Computed values

Calculations on AlPbIO6 [P312, #149] with r2SCAN yield a nearest neighbours (I–O) of 1.89 Å, a nearest neighbours (Al–O) of 1.91 Å and a nearest neighbours (Pb–O) of 2.56 Å. With r²SCAN+rVV10, we obtain for Y4CCl6 [Pbam, #55] a nearest neighbours (Y–C) of 2.44 Å and a nearest neighbours (Y–Cl) of 2.71 Å. Calculations on Fe5Li6O12 [C2, #5] with r²SCAN+U yield a nearest neighbours (Fe–O) of 1.84 Å and a nearest neighbours (Li–O) of 1.97 Å. Calculations on double perovskite AgCs2AsCl6 [Fm-3m, #225] with r²SCAN+rVV10 yield a nearest neighbours (As–Cl) of 2.50 Å, a nearest neighbours (Ag–Cl) of 2.67 Å and a nearest neighbours (Cs–Cl) of 3.66 Å. Calculations on C11H12N4 [P-1] with r²SCAN+rVV10 yield a nearest neighbours (H–N) of 1.02 Å, a nearest neighbours (C–H) of 1.08 Å, a nearest neighbours (C–N) of 1.29 Å and a nearest neighbours (C–C) of 1.38 Å. With r2SCAN, we obtain for PrGeBO5 [P31, #144] a nearest neighbours (B–O) of 1.45 Å, a nearest neighbours (Ge–O) of 1.72 Å and a nearest neighbours (Pr–O) of 2.40 Å. Calculations on PaPm2Rb2S6 [C2/m, #12] with r²SCAN+rVV10 yield a nearest neighbours (Pa–S) of 2.74 Å, a nearest neighbours (Pm–S) of 2.82 Å and a nearest neighbours (Rb–S) of 3.35 Å. Calculations on Fe2TlI8 [C2/m, #12] with r²SCAN+U+rVV10 yield a nearest neighbours (Fe–I) of 2.52 Å and a nearest neighbours (Tl–I) of 3.13 Å. Calculations on Ga3FeSr2 [P63/mmc, #194] with r2SCAN yield a nearest neighbours (Fe–Ga) of 2.60 Å and a nearest neighbours (Sr–Ga) of 3.20 Å. Calculations on Sn5Fe3Mn2Cu10S20 [I222, #23] with r2SCAN yield a nearest neighbours (Cu–S) of 2.30 Å, a nearest neighbours (Fe–S) of 2.32 Å, a nearest neighbours (Mn–S) of 2.41 Å and a nearest neighbours (Sn–S) of 2.44 Å. With r2SCAN, we obtain for Pt3BiO6 [Cmmm, #65] a nearest neighbours (Pt–O) of 2.00 Å and a nearest neighbours (Bi–O) of 2.39 Å. Calculations on Ca2ZrTaN4 [P2/m] with r2SCAN yield a nearest neighbours (Ta–N) of 2.16 Å, a nearest neighbours (Zr–N) of 2.24 Å and a nearest neighbours (Ca–N) of 2.42 Å. With r2SCAN, we obtain for BiAgLa2S5 [Pnma, #62] a nearest neighbours (Ag–S) of 2.48 Å, a nearest neighbours (Bi–S) of 2.70 Å and a nearest neighbours (La–S) of 2.94 Å. With r²SCAN+U, we obtain for NpMoO4 [Cmmm] a nearest neighbours (Mo–O) of 2.09 Å and a nearest neighbours (Np–O) of 2.09 Å. With r2SCAN, we obtain for SnPt2Ca5 [I4/mcm, #140] a nearest neighbours (Pt–Pt) of 2.75 Å, a nearest neighbours (Ca–Pt) of 2.97 Å and a nearest neighbours (Ca–Sn) of 3.35 Å. Calculations on CoMgSb [R-3m, #166] with r2SCAN yield a nearest neighbours (Co–Sb) of 2.60 Å and a nearest neighbours (Mg–Co) of 2.64 Å. With r2SCAN, we obtain for Ba8ZnSn2 [C2/m] a nearest neighbours (Ba–Sn) of 3.51 Å and a nearest neighbours (Ba–Zn) of 3.52 Å. With r2SCAN, we obtain for Nb2S3 [C2/m, #12] a nearest neighbours (Nb–S) of 2.45 Å. Calculations on Ga2MgBiO6 [C2/c, #15] with r2SCAN yield a nearest neighbours (Ga–O) of 1.84 Å, a nearest neighbours (Mg–O) of 2.07 Å and a nearest neighbours (Bi–O) of 2.11 Å. Calculations on ordered Na0.5Li0.5AgCl2 [Pmn21, #31] with r²SCAN+rVV10 yield a nearest neighbours (Li–Cl) of 2.54 Å, a nearest neighbours (Ag–Cl) of 2.70 Å and a nearest neighbours (Na–Cl) of 2.73 Å. With r²SCAN+rVV10, we obtain for AuK2As [Cmcm, #63] a nearest neighbours (Au–As) of 2.50 Å and a nearest neighbours (K–As) of 3.33 Å. Calculations on ThLi2As2 [P-3m1, #164] with r2SCAN yield a nearest neighbours (Li–As) of 2.66 Å and a nearest neighbours (Th–As) of 2.99 Å. Calculations on Ca3InSn3 [C2/m] with r2SCAN yield a nearest neighbours (Sn–Sn) of 2.93 Å, a nearest neighbours (In–Sn) of 2.94 Å and a nearest neighbours (Ca–Sn) of 3.28 Å. With r2SCAN, we obtain for CuGa(SO4)2 [C2/m] a nearest neighbours (S–O) of 1.45 Å, a nearest neighbours (Cu–O) of 1.87 Å and a nearest neighbours (Ga–O) of 1.94 Å. Calculations on La6C2O3N [C2/m, #12] with r2SCAN yield a nearest neighbours (La–N) of 2.62 Å, a nearest neighbours (La–C) of 2.63 Å and a nearest neighbours (La–O) of 2.64 Å. With r2SCAN, we obtain for AuScSr [P4/nmm, #129] a nearest neighbours (Sc–Au) of 2.80 Å and a nearest neighbours (Sr–Au) of 3.38 Å. Calculations on Sc6O2N [R-3, #148] with r2SCAN yield a nearest neighbours (Sc–N) of 2.21 Å and a nearest neighbours (Sc–O) of 2.23 Å. Calculations on ordered V3In0.5Ga0.5 [Pm-3, #200] with r2SCAN yield a nearest neighbours (V–V) of 2.39 Å, a nearest neighbours (V–Ga) of 2.74 Å and a nearest neighbours (V–In) of 2.77 Å. With r2SCAN, we obtain for Zn2Pt6La3 [Im-3m, #229] a nearest neighbours (Pt–Zn) of 2.62 Å and a nearest neighbours (La–Pt) of 3.09 Å. With r2SCAN, we obtain for ScIn2F6 [P-1] a nearest neighbours (Sc–F) of 1.98 Å and a nearest neighbours (In–F) of 2.10 Å. Calculations on Pu2MgK2Se6 [C2/m, #12] with r²SCAN+rVV10 yield a nearest neighbours (Mg–Se) of 2.78 Å, a nearest neighbours (Pu–Se) of 2.82 Å and a nearest neighbours (K–Se) of 3.28 Å. With r²SCAN+rVV10, we obtain for SnBiRbBr6 [P312, #149] a nearest neighbours (Bi–Br) of 2.87 Å, a nearest neighbours (Sn–Br) of 2.98 Å and a nearest neighbours (Rb–Br) of 3.38 Å.